compound & symmetry & system & method & remark & E$_{form}$ [eV] \\
\hline
Cu2InAlO4 & Pmma & neutral In interstitial, 32-atom cell, from the pure elements & mBEEF & doubtful: it includes the strain energy of another functional's geometry & 3.95 \\
Hf$_4$SiN$_3$ & P6$_3$/mmc, No. 194 & neutral interstitial C (C$_{\mathrm{i}}$), 48-atom cell, from the pure elements & PET-OMat-S (machine-learned potential) & - & 0.49 \\
dibismuth triselenide & P$\bar{1}$, No. 2 & neutral Se vacancy (V$_{\mathrm{Se}}$) (4-fold site), 30-atom cell, Bi-rich & PBEsol & - & 1.00 \\
Co$_3$Ir$_3$MoW & P$\bar{6}$m2, No. 187 & neutral Co vacancy (V$_{\mathrm{Co}}$), 24-atom cell, from the pure elements & optB88-vdW & doubtful: it includes the strain energy of another functional's geometry & 1.71 \\